We ran MACE-MPA-0 (machine-learned potential) on cubic Cr6SiAs [Pm-3, no. 200] and found that its speed of sound (longitudinal, polycrystalline) is 7.195 km/s, its speed of sound (shear waves, polycrystal) is 4.053 km/s and its Debye temperature derived from elastic moduli is 594.5 K.